Compound	Functional	TS N···H distance (bond cleavage) [Å]	abs(ν_imag) at the TS, rigid slab [cm^-1]	Bader charge on the adsorbate in the transition state (net) [e]	ΔZPE‡ (forward) [eV]
decomposition of surface-bound NH2NH to surface-bound NH2N and hydrogen adatom on Ir(100)	rev-vdW-DF2	1.38	1416	-0.21	-0.27